Ga3AlP4 (space group P-43m), Be on Al's site, an ordered alloy, with the pure elements as reservoirs
functional: rev-vdW-DF2 with HSE06 band edges
remark: not checked against measurements
defect formation enthalpy with the Fermi energy at midgap: 0.46 eV
lowest-formation-energy charge state at midgap: -1 e

InAl3P4 (space group P-43m), H on P's site, an ordered alloy, with the pure elements as reservoirs
functional: r2SCAN with HSE06 band edges
remark: not checked against measurements
defect formation enthalpy with the Fermi energy at midgap: 3.37 eV
lowest-formation-energy charge state at midgap: 0.00 e

Zn<sub>7</sub>MgSe<sub>8</sub> (space group F-43m, No. 216), beryllium-for-zinc substitution, ordered-alloy host, defect on the 24g position with 4 Se neighbours (mean distance 2.46 Å), pure elements as chemical-potential references, Δμ = 0
functional: r2SCAN with HSE06 band edges
remark: not checked against measurements
defect formation enthalpy with the Fermi energy at midgap: 0.05 eV
lowest-formation-energy charge state at midgap: 0.00 e